Computed values

[r²SCAN] Y2HfN3 (I4/mmm): formation energy = -1.94 eV per atom
[GGA-PBEsol] Sc6Te2Se (C2/m), neutral vacancy on the scandium sublattice (VSc) (next to 2 Se), 27-atom cell, from the pure elements: energy of formation = 0.98 eV